Computed values

We ran r²SCAN+rVV10 on rubidium samarium copper selenide (RbSm2CuSe4) (Cmcm) and found that its electrons per atom (filled shells, Rb 4p) is 6.0, its band centre from the valence band top (filled shells, Rb 4p) is -10.77 eV, its electrons per atom (filled shells, Sm 5d) is 1.9, its electrons per atom (filled shells, Cu 3d) is 9.8, its band centre from the valence band top (filled shells, Cu 3d) is -1.79 eV and its electrons per atom (filled shells, Se 4p) is 4.8.
When CdZn4Te4S (Imm2) is calculated with r²SCAN+rVV10, the electrons per atom (filled shells, Cd 4d) is 10, the band centre from the valence band top (filled shells, Cd 4d) is -8.52 eV, the electrons per atom (filled shells, Zn 3d) is 10, the band centre from the valence band top (filled shells, Zn 3d) is -6.88 eV, the electrons per atom (filled shells, Te 5s) is 1.9 and the band centre from the valence band top (filled shells, Te 5s) is -11.15 eV.